r²SCAN predicts that Mg7Al (I4/mmm) has an incompressibility of 43 GPa.

r²SCAN predicts that YPdIn (P-62m) has an incompressibility of 95 GPa.

r²SCAN predicts that SrCa3Cu (P21/m) has an incompressibility of 16 GPa.

r²SCAN gives Co5IrAl6 (Cmmm) an incompressibility of 182 GPa.

r²SCAN predicts that CuCd2(PO4)2 (P-1) has an incompressibility of 83 GPa.

r²SCAN predicts that V4ZnC2P (P-6m2) has an incompressibility of 190 GPa.

r2SCAN+U gives Nb2MoO6 (P2/c) an incompressibility of 187 GPa.

r²SCAN gives HfNiPdIn (F-43m) an incompressibility of 160 GPa.

r²SCAN gives ordered Hf0.5Zr0.5Mo2 (F-43m) an incompressibility of 201 GPa.

r²SCAN predicts that GdBiO3 (Cm) has an incompressibility of 61 GPa.

r²SCAN predicts that Hf3Ni2CuZn3 (P-62m) has an incompressibility of 149 GPa.

r²SCAN predicts that beta1-NiZn has an incompressibility of 171 GPa.

r2SCAN+rVV10 gives BaSr2Pt (Cmcm) an incompressibility of 20 GPa.

r²SCAN predicts that Pt9InAl2 (P4/mmm) has an incompressibility of 236 GPa.

r²SCAN gives LaYRh2In4 (Amm2) an incompressibility of 89 GPa.

r²SCAN predicts that La3Ir2In4 (P-6) has an incompressibility of 82 GPa.